{"compound": "layered hexagonal (held flat) Al0.67Sc0.33N with P on 8.33% of the anion sites", "system": "zero external stress, random alloy modelled by one Al32Sc16P4N44 SQS", "method": "HSE06 on r²SCAN+rVV10 geometries", "remark": "not checked against measurements", "valence band edge relative to the wurtzite VBM, with levels aligned at the anions [eV]": 1.00, "ΔCBM vs. wurtzite, anion alignment [eV]": -0.06}
{"compound": "CCH2CH2C on O-precovered Ir(111) (5.8 O/nm²)", "system": "surface cell area 1.03 nm²", "method": "RPBE//rev-vdW-DF2", "remark": "the same calculation in rev-vdW-DF2 missed its lab check on clean surfaces", "formation energy referenced to gas-phase CH4 and H2 [eV]": 4.90, "adsorption energy difference from the bare surface (positive if weaker) [eV]": 0.87}